Computed values

ZnInGaO4 (indium gallium zinc oxide) [R3m], Sb atom occupying a Ga lattice site, ordered model, q = +2
functional: r²SCAN
distance of the antimony atom from its nominal lattice position: 0.01 angstrom

amorphous HfO2 with an initial OH coverage of 6.7 nm⁻², after substitution of 3.3 OH/nm² by Cl, A = 1.20 nm² per surface cell
functional: r2SCAN+rVV10
remark: a rebuilt layer, which a real surface needn't reach; one patch of a glass that a learned potential made
shift of the vacuum level from the unmodified surface, relative to the potential deep in the slab: 1.42 eV

gaseous MoCp(OH)2⁻, triplet, anion of: (cyclopentadienyl)dihydroxomolybdenum
functional: r2SCAN-D4//ωB97X-D3(BJ)
relative electronic energy of the singlet (triplet = 0): 0.19 eV

RuO4 adsorbed on 4H-SiC(0001), with one OH on each top Si atom, coverage 1.02 per nm², intact
functional: r2SCAN+rVV10
remark: the gap nearly closes, so it's sensitive to the cell and method; an idealized termination
net Bader charge of the adsorbate: -0.02 e
adsorption-induced vacuum level shift: 0.03 eV

Sn–N bond cleavage in Sn(OH)3-NHSn(OH)3 (a cluster model of the oxidized tin nitride surface) by F⁻ in aqueous solution, plus 3 explicit H2O, etchant conc. 1 M, route beginning with attachment of the incoming group to the metal
functional: ωB97M-V/SMD//B3LYP-D4
remark: this method missed its lab check; the metal has fewer neighbors than in many solids, so may react far more easily than its film; the metal may hold too few waters; ωB97M-V's barriers on metals are below measured ones; forms with a further bridge, which can be much lower, were left out
gas-phase electronic energy term in the Gibbs free energy barrier ΔG‡ at 25 °C: 61.8 kJ/mol
continuum solvation contribution to ΔG‡ at 25 °C: 8.9 kJ/mol
ZPE correction to the activation free energy at 25 °C: 0.9 kJ/mol
ΔH‡_thermal (25 °C, excl. ZPE): -1.1 kJ/mol
−TΔ‡S (25 °C): 1.3 kJ/mol

loss of one H atom from adsorbed CH3CH2CH3 to the surface, forming CH3CH2CH2* and H*, on Si-terminated TaSi2(10-12)
functional: rev-vdW-DF2
remark: not checked against measurements
Δ_rE for separately adsorbed species: -0.20 eV

clean NiAl(110) surface, Cl atom (bonded to Al and 2 Ni of the surface) of reacted SiCl4 (split into Cl3Si (on Al and Ni) and Cl (on Al and Ni)), adsorption density 1.08 nm⁻²
functional: r2SCAN ΔSCF on r2SCAN+rVV10 geometries
remark: not checked against measurements; other products may be lower
Cl 2p3/2 BE shift (after adding the work function of the surface without adsorbates, reference: Cl attached to Si in SiCl4 vapor): -3.01 eV
initial-state component of the Cl 2p3/2 binding energy shift with respect to Cl bound to Si in gaseous SiCl4, vacuum-referenced by adding the adsorbate-free surface's work function: 0.29 eV
final-state relaxation contribution to the Cl 2p3/2 chemical shift from chlorine bonded to silicon in the free SiCl4 molecule, vacuum-referenced by adding the adsorbate-free surface's work function: -3.30 eV

Pt2Si (diplatinum silicide) [I4/mmm], 0.2 atomic percent excess platinum
functional: PBEsol + dilute-defect thermodynamics
remark: the same calculation in r2SCAN missed its lab check on diffusion in compounds; a lower path may exist
effective activation energy for Si-vacancy-mediated diffusion in the basal plane at 300 °C (formation + migration): 3.09 eV
effective activation energy for diffusion in the basal plane via the Pt antisite-vacancy pair at 300 °C (formation + migration): 3.42 eV
effective activation energy for diffusion in the basal plane via the Si antisite-vacancy pair at 300 °C (formation + migration): 7.12 eV

TiSi2 (titanium disilicide) [Fddd], Br_i migration, between jumps Br replaces a lattice Si and forces it out, transport along [001], where it is fastest, lattice parameters a, b, c in increasing order
functional: r2SCAN + harmonic transition-state theory
remark: not checked against measurements; the small cell strains the saddle, raising its energy; most of the impurity would be trapped at vacancies, so a measured diffusivity would be lower
log₁₀[D(100 °C)/(m² s⁻¹)]: -38.8
log₁₀[D(400 °C)/(m² s⁻¹)]: -24.5
log₁₀[D(800 °C)/(m² s⁻¹)]: -17.9
diffusion activation energy Q (from the slope of the Arrhenius plot at 400 °C): 2.38 eV
common logarithm of the diffusion frequency factor D₀ in m²/s at 400 °C: -6.7

SiO2 on GaN(1-100), N atom (bonded to 4 Ga at 1.92 to 1.95 Å; 1.7 Å into the GaN from the interface) in a stack
functional: PBEsol ΔSCF on HSE06 geometries
remark: atoms' shifts narrowly missed their lab check; one small model of the interface
nitrogen 1s binding energy minus its average over the interior of the GaN: 0.00 eV
initial-state N 1s binding-energy shift with respect to the average line position in the GaN interior: -0.14 eV
screening contribution to the N 1s binding energy shift relative to the average in the GaN interior: 0.14 eV

slab model of the orthorhombic Pca21 ZrO2 (111) surface (free-standing, 10 cation layers), polar direction c, 46 Å² surface cell with 1 H⁺ attached to the negative face and 1 OH⁻ to the positive face
functional: r2SCAN+rVV10
remark: not checked against measurements
mean nearest-neighbor cation–anion distance in cation layer 7 from the polarization's positive face: 2.148 angstrom
mean nearest-neighbor cation–anion distance in cation layer 8 from the polarization's positive face: 2.147 angstrom
mean nearest-neighbor cation–anion distance in cation layer 9 from the polarization's positive face: 2.147 angstrom
mean nearest-neighbor cation–anion distance in cation layer 10 from the polarization's positive face: 2.125 angstrom

one Sb atom on a free-standing trigonal-prismatic (1H) MoS2 monolayer with two adjacent S top-bottom pairs missing, where the atom settles on the sheet
functional: r2SCAN+rVV10
remark: this method missed its lab check
distance from the sheet's mid-plane: 2.11 angstrom

InP (indium phosphide), indium–phosphorus divacancy, charge -1, spin 1/2, about C3v symmetry, nucleus: P with 4 In at 2.56 Å, 6.32 Å from the atom with the most spin, mean of 6 alike
functional: HSE06
remark: this charge is never the stable one
site spin magnetisation (Voronoi-cell integration): 0.006 electrons
l = 1 component of the spin population in the atom's PAW sphere: 0.003 electrons

scission of surface-bound CCHCHCC into surface-bound CCHCHC and a carbon adatom on Ru(0001)
functional: non-spin-polarized r2SCAN+rVV10//rev-vdW-DF2
remark: the same calculation in rev-vdW-DF2 missed its lab check; these minima needn't be the lowest
E_TS − E_min, with min the local minimum just before the transition state: 0.871 eV
barrier of the reverse reaction from the nearest minimum on the product side of the transition state: 1.574 eV

amorphous SiO2 bearing 4.1 OH groups per square nanometer, F atom (in F4W; bonded to W; one of 4 alike) of the adsorbed product of the step O-H* + O-WF5* → (O)2WF4* + HF (earlier: WF6 binds at O-H and loses F as HF), adsorption density 0.69 nm⁻²
functional: r2SCAN ΔSCF on r2SCAN+rVV10 geometries
remark: its lab check passed, but had no case like this; one small patch, and a learned potential made the glass; the surface is metastable, as it has a lower form; the product may have lower forms
F 1s XPS peak position on a binding-energy scale zeroed at the adsorbate-free surface's vacuum level and calibrated with one measured line: 691.51 eV

amorphous In-Ga-Zn oxide (In:Ga:Zn = 2:1:3), O atom (bonded to 1 In and 2 Zn at 1.90 to 2.09 Å), defect-free, quenched sample 2
functional: LAK on r2SCAN geometries
remark: such values missed their lab check; a learned potential made the glass
¹⁷O QCC (C_Q): 2.89 MHz